Simulation summary

crystal	symmetry	system	method	result
Co3Ti3Ge2Si	P-6, hexagonal	+1% equibiaxial strain in (0001)	PBEsol	DOS near EF (about ±0.2 eV) 0.841 states/eV per atom; total energy per atom referenced to zero strain 2.265 meV/atom; mean in-plane normal stress in the tension-positive convention 2.617 GPa
Ni2MgSi	P6_3/mmc, hexagonal	-	vdW-DF-cx	DOS near EF (about ±0.2 eV) 0.533 states/eV per atom
WTa	Pm-3m, cubic	-	RPBE	DOS near EF (about ±0.2 eV) 0.698 states/eV per atom; mean Fermi velocity ⟨vF⟩ 7.013 10⁵ m/s
bct tin	I4/mmm, tetragonal	-	PBEsol	DOS near EF (about ±0.2 eV) 0.517 states/eV per atom; mean Fermi velocity ⟨vF⟩ 15.54 10⁵ m/s; single-crystal elastic constant C11 66.59 GPa; single-crystal elastic constant C12 50.10 GPa; single-crystal elastic constant C13 54.29 GPa; single-crystal elastic constant C33 50.20 GPa